Simulation summary

crystal; symmetry; method; result
In3 K2 Mg5; I4/mmm; DFT-r2SCAN; "average Bader volume of K 26.1 Å3; average Bader volume of Mg 11.1 Å3; average Bader volume of In 60.6 Å3"
Ag1 Ca2 Mg1; Amm2; DFT-r2SCAN; "average Bader volume of Ca 18.3 Å3; average Bader volume of Mg 33.1 Å3; average Bader volume of Ag 49.5 Å3"
Bi1 Mo1 Na1 O8 W1; I4̄; DFT-r2SCAN; "average Bader volume of Na 8.2 Å3; average Bader volume of Bi 16.4 Å3; average Bader volume of W 10.1 Å3; average Bader volume of Mo 9.8 Å3; average Bader volume of O 14.2 Å3"
C4H7N8NaO3; P-1; r2SCAN+rVV10; "average Bader volume of Na 8.4 Å3; average Bader volume of C 7.3 Å3; average Bader volume of O 18.8 Å3; average Bader volume of N 13.2 Å3; average Bader volume of H 2.2 Å3"
B4 Mo1 Ta1 W2; Pmm2; DFT-r2SCAN; "average Bader volume of Ta 11.8 Å3; average Bader volume of W 13.4 Å3; average Bader volume of Mo 12.4 Å3; average Bader volume of B 8.3 Å3"
Cr1 Cu3 Se4; I4̄2m; DFT-r2SCAN; "average Bader volume of Cu 14.5 Å3; average Bader volume of Cr 12.4 Å3; average Bader volume of Se 27.5 Å3"
Ba1 Bi1 Pt1 Sb1; Cmcm; r2SCAN+rVV10; "average Bader volume of Ba 28.0 Å3; average Bader volume of Pt 27.0 Å3; average Bader volume of Bi 26.2 Å3; average Bader volume of Sb 35.4 Å3"
H2 Ra2 S1; P3̄m1; r2SCAN+rVV10; "average Bader volume of Ra 33.4 Å3; average Bader volume of H 16.8 Å3; average Bader volume of S 37.8 Å3"